hydroxylated (0001) slab of wurtzite ZnO (bridging OH: 5.6 nm⁻²), surface Zn atom (bonded to 3 O, and to O of the adsorbate; 1.3 Å below the adsorbate-free surface's top heavy atom) beside adsorbed atomic O, θ = 0.92 nm⁻²; r2SCAN ΔSCF on r2SCAN+rVV10 geometries (remark: the slab has an unscreened polarization field; a bond of the surface opens); final-state component of the Zn 2p3/2 CLS (referenced to the substrate line): 0.20 eV